Calculated properties

Task: estimate the r2SCAN result for AgInMg<sub>2</sub>S<sub>4</sub> (Cm, No. 8).
Answer: crystallographic density D<sub>x</sub> 3.52 g/cm³, energy above the convex hull of competing phases 37 meV per atom and atomisation energy per atom 3.65 eV/atom

Task: estimate the r2SCAN result for TeO3 (R-3c).
Answer: G 116 GPa and Young's modulus 259 GPa

Task: estimate the HSE06 result for B<sub>2</sub>H<sub>2</sub>O<sub>5</sub>Sr (Cm, No. 8).
Answer: calculated E<sub>g</sub> 5.86 eV

Q: What does HSE06 give for CoO<sub>4</sub>PdSr<sub>2</sub> (I4/mmm, No. 139)?
A: The largest atomic magnetic moment is 2.49 Bohr magnetons, the J<sub>s</sub> is 0.00 T and the magnetic energy difference ΔE = E<sub>other</sub> − E<sub>FM</sub> (lowest-energy other order) is -20 meV per magnetic atom.

Task: estimate the r2SCAN result for C<sub>2</sub>CuTi<sub>3</sub> MAX phase.
Answer: G 46.6 GPa and Young's modulus 128 GPa

Q: What does r2SCAN give for Al<sub>2</sub>BeO<sub>4</sub> (Pnma, No. 62)?
A: The E<sub>f</sub> is -3.24 eV/atom.
Experimentally, it has a formation enthalpy of -2291.2 kJ/mol (298 K).

Q: What does r2SCAN give for AuFeS<sub>4</sub>Sr<sub>2</sub> (P-1, No. 2)?
A: The calculated E<sub>g</sub> is 0.94 eV.

Task: estimate the r2SCAN result for CaGeP (P4/nmm, No. 129).
Answer: magnetic moment per atom 0.00 μB per atom

Q: What does r²SCAN+rVV10 give for BCoTe<sub>3</sub> (P2<sub>1</sub>, No. 4)?
A: The crystallographic density D<sub>x</sub> is 6.99 g/cm³, the energy above the convex hull of competing phases is 76 meV per atom, the atomisation energy per atom is 3.81 eV/atom and the D(E<sub>F</sub>) is 0.35 per eV per atom.

Task: estimate the r2SCAN result for Mn4Rh3Pt (P4/mmm).
Answer: mean atomic volume 14.1 Å³ per atom

Q: What does r2SCAN give for LiPZn (P6<sub>3</sub>/mmc, No. 194)?
A: The calculated E<sub>g</sub>^dir is 1.96 eV.

Task: estimate the r²SCAN+rVV10 result for Fr4Sr3CaBi4 (Pm).
Answer: crystallographic density D<sub>x</sub> 6.23 g/cm³

Q: What does r2SCAN give for GaTiN (R-3m)?
A: The crystallographic density D<sub>x</sub> is 5.08 g/cm³, the energy above the convex hull of competing phases is 365 meV per atom, the atomisation energy per atom is 5.03 eV/atom and the D(E<sub>F</sub>) is 0.30 per eV per atom.

Q: What does r²SCAN+rVV10 give for Co<sub>3</sub>In<sub>3</sub>P<sub>4</sub> (Pm, No. 6) (remark: the magnetic order is undecided)?
A: The largest atomic magnetic moment is 0.33 Bohr magnetons, the J<sub>s</sub> is 0.03 T, the magnitude of the spin polarisation of the Fermi-level density of states is 15 % and the magnetic energy difference ΔE = E<sub>other</sub> − E<sub>FM</sub> (lowest-energy other order) is 0.0 meV per magnetic atom.

Task: estimate the r2SCAN result for Gd<sub>2</sub>Mg<sub>2</sub>O<sub>5</sub> (Cmcm, No. 63).
Answer: magnetic moment per atom 0.00 μB per atom

Task: estimate the r²SCAN+rVV10 result for O<sub>7</sub>Zr<sub>3</sub> (P-1, No. 2).
Answer: E<sub>f</sub> -3.39 eV/atom

Task: estimate the r²SCAN+rVV10 result for MgMn<sub>2</sub>Te<sub>3</sub> (I-4m2, No. 119).
Answer: G 12 GPa and Young's modulus 33 GPa

Task: estimate the r2SCAN result for Co<sub>3</sub>Ga<sub>4</sub> (P4/mmm, No. 123).
Answer: E<sub>f</sub> -0.20 eV/atom

Task: estimate the r²SCAN+rVV10 result for Bi<sub>5</sub>In<sub>2</sub>Ni<sub>3</sub> (P-3m1, No. 164).
Answer: E<sub>f</sub> 0.02 eV/atom

Task: estimate the r²SCAN+U result for Fe<sub>3</sub>GaK<sub>4</sub>O<sub>8</sub> (P-4, No. 81).
Answer: largest atomic magnetic moment 3.72 Bohr magnetons, J<sub>s</sub> 0.00 T and magnetic energy difference ΔE = E<sub>other</sub> − E<sub>FM</sub> (lowest-energy other order) -209 meV per magnetic atom

Task: estimate the r²SCAN+rVV10 result for BiRh<sub>3</sub>S<sub>6</sub> (P2<sub>1</sub>, No. 4).
Answer: magnetic moment per atom 0.00 μB per atom

Task: estimate the r²SCAN+rVV10 result for Ba4CuN3 (P2/m).
Answer: mean atomic volume 26.6 Å³ per atom

Q: What does PBEsol give for the FeGe<sub>3</sub>Ni<sub>2</sub> (120) surface (Pnma, No. 62)?
A: The E<sub>vac</sub> − E<sub>F</sub> is 4.66 eV.

Task: estimate the HSE06 result for S<sub>3</sub>Sn (P2<sub>1</sub>/m, No. 11).
Answer: calculated E<sub>g</sub> 1.35 eV

Task: estimate the r2SCAN result for the Al<sub>3</sub>NO<sub>3</sub> (02-21) surface (R-3m, No. 166).
Answer: surface energy 2.20 J m⁻²

Task: estimate the r2SCAN result for Ba<sub>3</sub>InSb<sub>4</sub>Y (C2, No. 5).
Answer: crystallographic density D<sub>x</sub> 5.03 g/cm³, energy above the convex hull of competing phases 79 meV per atom and atomisation energy per atom 3.64 eV/atom

Q: What does r2SCAN give for Ti3Nb2Sb (Pmm2)?
A: The mean atomic volume is 18.0 Å³ per atom.

Q: What does HSE06 give for Cu<sub>3</sub>GaSe<sub>3</sub> (Cm, No. 8)?
A: The calculated E<sub>g</sub>^dir is 0.18 eV.

Q: What does r²SCAN+U give for Ga<sub>2</sub>MgO<sub>5</sub>Zn (Pna2<sub>1</sub>, No. 33) (no spin)?
A: The calculated E<sub>g</sub>^dir is 2.78 eV.

Q: What does r²SCAN+rVV10 give for Ni<sub>4</sub>Pd (I4/m, No. 87)?
A: The mean atomic volume is 11.4 Å³ per atom.

Q: What does rev-vdW-DF2 give for Cl<sub>3</sub>LiS<sub>3</sub>Ti<sub>2</sub> (P-31m, No. 162)?
A: The calculated E<sub>g</sub> is 0.15 eV.

Task: estimate the r2SCAN result for AsFeMn (Cmc2<sub>1</sub>, No. 36).
Answer: crystallographic density D<sub>x</sub> 6.97 g/cm³, energy above the convex hull of competing phases 201 meV per atom, atomisation energy per atom 3.68 eV/atom and D(E<sub>F</sub>) 0.60 per eV per atom